| compound | system | functional | remark | result |
|---|---|---|---|---|
| otherwise H-terminated Si(110) | band of the Si-H stretch of SiH bonded to Ge and two Si (one mode per cell) at the reacting site after the step SiH2Cl* → SiH* + HCl(g) (at two bonded surface atoms (Ge-SiH2Cl and Ge-H)), cell covering 1.3 square nanometres | rev-vdW-DF2 | not checked against measurements; the product may have lower forms | infrared intensity (per cell, field normal to the surface) 7.5 km/mol |
| α-cristobalite SiO2(101) surface with 4.9 single silanol groups per nm² | band of the skeletal bend at CH bonded to two C and Hf (the higher in wavenumber of 2 such; 2 modes per cell) at the reacting site after the step O-H* + Hf(MeCp)2Me(OMe) → O-Hf(MeCp)2(OMe)* + CH4, cell covering 1.6 square nanometres | DFT-PBEsol | not checked against measurements; the product may have lower forms; rough, from few k-points | infrared intensity (per cell, summed over both in-plane directions) 4.6 km/mol |